Calculated properties

Crystal; Space group; Method; Remark; Bulk modulus divided by modulus of rigidity; Longitudinal wave velocity [km s⁻¹]; Shear-wave speed c_s [km s⁻¹]; Average elastic wave velocity v_m [km s⁻¹]; Debye temperature [K]; κ_L,min [W m⁻¹ K⁻¹]
ordered spinel Mn3NiLi2O8; -; r2SCAN+U; -; 1.85; 7.31; 4.09; 4.56; 635; 1.9
RhRu3Y4; P4/mmm, no. 123; DFT-r2SCAN; metallic, and in good metals electrons carry most of the heat; 2.35; 4.80; 2.50; 2.80; 309; 0.75
RbSb2F7; P21/c; r2SCAN+rVV10; -; 2.30; 2.93; 1.54; 1.72; 199; 0.51
Ni2P2Se3S3; P1, no. 1; r2SCAN+rVV10; -; 1.62; 4.02; 2.34; 2.59; 284; 0.65
orthorhombic TiSmO3; -; r2SCAN+U; -; 2.56; 6.49; 3.29; 3.68; 478; 1.4
YPdAuSn; F-43m; DFT-r2SCAN; metallic, and in good metals electrons carry most of the heat; 6.46; 3.53; 1.26; 1.44; 157; 0.45
Sc8SbTe3; Pm; DFT-r2SCAN; metallic, and in good metals electrons carry most of the heat; 1.65; 5.13; 2.97; 3.30; 341; 0.74
Ag3SeO4F; P-43m, no. 215; DFT-r2SCAN; -; 13.0; 3.60; 0.95; 1.08; 132; 0.51